Simulation summary

1. a-HfO2 slab with 6.7 surface OH per nm², reaction [C8H17S]* + HfCp(NMe2)3 → NMe2* + [C8H17S]Hf(C5H5)(NMe2)2 (HfCp(NMe2)3 = (cyclopentadienyl)tris(dimethylamido)hafnium) at a full inhibitor layer of 1-octanethiol (bound by OctSH + OH* → C8H17S* + H2O; 4.2 per nm²), 1.19 nm² supercell, gas pressure 10 Pa: transition-state theory on optB88-vdW//r²SCAN+rVV10 (remark: not checked against measurements; from a constrained structure, not a true saddle; one patch of a glass that a learned potential made; with estimated vibrations) activation energy for reaction out of the adsorbed state from the Arrhenius equation at 250 °C 4.47 eV, log10 of the forward rate constant from the adsorbed state (s⁻¹) at 250 °C -34.9, log10 of the reaction probability at 250 °C -45.7
2. a-SiO2 slab with 4.1 surface OH per nm², reaction O-H* + AlHMe2 → O-AlHMe* + CH4 (AlHMe2 = hydridodimethylaluminium) at a full inhibitor layer of (dimethylamino)trimethylsilane (bound by SiMe3(NMe2) + H* → SiC3H9* + C2H7N; 2.8 per nm²), less one molecule per cell,, 1.45 nm² supercell, gas pressure 10 Pa: transition-state theory on HSE06-D3(BJ)//r²SCAN+rVV10 (remark: not checked against measurements; one patch of a glass that a learned potential made; the slab has a lower form; with estimated vibrations) activation energy for reaction out of the adsorbed state from the Arrhenius equation at 250 °C 0.71 eV, log10 of the forward rate constant from the adsorbed state (s⁻¹) at 250 °C 6.4, log10(k_−1/s⁻¹) for the reverse step at 250 °C -10.7, E_a for desorption of the gaseous product (Arrhenius, 250 °C) 0.11 eV, log10 of the first-order rate constant for desorption of the gaseous product in s⁻¹ at 250 °C 11.9, log10 of the reaction probability at 250 °C -3.6
3. bare W(110) surface, reaction C2F3O* + H2O → C2HF3O + OH* at a full inhibitor layer of CF3COOH (bound by CF3COOH → C2OF3* + O* + ½ H2; 3.4 per nm²), 1.48 nm² supercell, gas pressure 10 Pa: transition-state theory on rev-vdW-DF2//r²SCAN+rVV10 (remark: r2SCAN+rVV10 missed its lab check on layers' densities and losses) activation energy for reaction out of the adsorbed state from the Arrhenius equation at 250 °C 0.68 eV, log10 of the forward rate constant from the adsorbed state (s⁻¹) at 250 °C 4.9, log10(k_−1/s⁻¹) for the reverse step at 250 °C 8.8, E_a for desorption of the gaseous product (Arrhenius, 250 °C) 1.12 eV, log10 of the first-order rate constant for desorption of the gaseous product in s⁻¹ at 250 °C 9.1, log10 of the reaction probability at 250 °C -4.9
4. bare Ru(0001) surface, reaction [C2H4S2]H* + Hf(NMe2)4 → [C2H4S2]Hf(NMe2)3* + HNMe2 (Hf(NMe2)4 = tetrakis(dimethylamido)hafnium) at a full inhibitor layer of 1,2-ethanedithiol (bound by ethanedithiol → C2H5S2* + ½ H2; 3.2 per nm²), less one molecule per cell,, 1.57 nm² supercell, gas pressure 10 Pa: transition-state theory on rev-vdW-DF2//r²SCAN+rVV10 (remark: not checked against measurements; with estimated vibrations) activation energy for reaction out of the adsorbed state from the Arrhenius equation at 250 °C 0.13 eV, log10 of the forward rate constant from the adsorbed state (s⁻¹) at 250 °C 7.3, log10(k_−1/s⁻¹) for the reverse step at 250 °C 2.1, E_a for desorption of the gaseous product (Arrhenius, 250 °C) 0.57 eV, log10 of the first-order rate constant for desorption of the gaseous product in s⁻¹ at 250 °C 12.6, log10 of the reaction probability at 250 °C -3.7
5. pristine (100) surface of TiN, reaction Mo(cht)(CO)3 → C10H7MoO3* + H* (by C-H scission, on the surface's metal atoms; Mo(cht)(CO)3 = tricarbonyl(cycloheptatriene)molybdenum) at a full inhibitor layer of trimethoxy(propyl)silane (bound by Si(nPr)(OMe)3 → SiC5H13O2* + CH3O*; 1.7 per nm²), 1.78 nm² supercell, gas pressure 10 Pa: transition-state theory on optB88-vdW//r²SCAN+rVV10 (remark: not checked against measurements; an unconfirmed saddle; with estimated vibrations) activation energy for reaction out of the adsorbed state from the Arrhenius equation at 250 °C 1.92 eV, log10 of the forward rate constant from the adsorbed state (s⁻¹) at 250 °C -5.4, log10(k_−1/s⁻¹) for the reverse step at 250 °C 9.3, log10 of the reaction probability at 250 °C -15.7
6. bare Cu(111), reaction Hf(NMe2)4 → C8H23HfN4* + H* (by C-H scission; Hf(NMe2)4 = tetrakis(dimethylamido)hafnium) at a full inhibitor layer of 1,3-diisopropylimidazol-2-ylidene (bound by IiPr → IiPr*; 1.3 per nm²), 1.48 nm² cell, gas at 10 Pa: transition-state theory on rev-vdW-DF2//r²SCAN+rVV10 (remark: not checked against measurements; with estimated vibrations) activation energy for reaction out of the adsorbed state from the Arrhenius equation at 250 °C 1.45 eV, log10 of the forward rate constant from the adsorbed state (s⁻¹) at 250 °C -4.1, log10(k_−1/s⁻¹) for the reverse step at 250 °C 11.2, log10 of the reaction probability at 250 °C -17.3